Calculated properties

SevenNet-l3i5 (machine-learned potential) run on Ba3SrTaNbO9 (P3m1) (remark: doubtful: the cell and its end members may not have kept one structure) finished: energy of mixing from Ba3SrTa2O9 and Ba3SrNb2O9 in the P-3m1 structure = -0.416 meV/atom